Calculated properties

Ni–Tc pair (neutral atoms, isolated), lowest-energy state found, with respect to the isolated atoms; scalar-relativistic r2SCAN (remark: not checked against measurements; r2SCAN's free Tc atom has a configuration that isn't the lowest in CCSD(T)); interaction potential at an internuclear distance of 1.5 Å 6.742 eV; interaction potential at an internuclear distance of 1.6 Å 2.718 eV; interaction potential at an internuclear distance of 1.8 Å -1.276 eV; interaction potential at an internuclear distance of 2 Å -2.530 eV
S–Tl pair (neutral atoms, isolated), lowest-energy state found, with respect to the isolated atoms; scalar-relativistic ωB97M-V (remark: not checked against measurements); interaction potential at an internuclear distance of 0.3 Å 7620.7 eV; interaction potential at an internuclear distance of 0.35 Å 5144.5 eV; interaction potential at an internuclear distance of 0.4 Å 3583.6 eV; interaction potential at an internuclear distance of 0.45 Å 2550.5 eV; interaction potential at an internuclear distance of 0.5 Å 1857.0 eV; interaction potential at an internuclear distance of 0.6 Å 1051.4 eV
V–Tl pair (neutral atoms, isolated), lowest-energy state found, with respect to the isolated atoms; scalar-relativistic ωB97M-V (remark: not checked against measurements); interaction potential at an internuclear distance of 0.7 Å 763.4 eV; interaction potential at an internuclear distance of 0.8 Å 453.4 eV; interaction potential at an internuclear distance of 0.9 Å 281.7 eV
H–P pair (neutral atoms, isolated), lowest-energy state found, with respect to the isolated atoms; scalar-relativistic PBE0 (remark: not checked against measurements); interaction potential at an internuclear distance of 0.05 Å 3137.3 eV; interaction potential at an internuclear distance of 0.07 Å 2019.7 eV; interaction potential at an internuclear distance of 0.1 Å 1217.4 eV; interaction potential at an internuclear distance of 0.125 Å 861.5 eV; interaction potential at an internuclear distance of 0.15 Å 636.9 eV; interaction potential at an internuclear distance of 0.2 Å 382.4 eV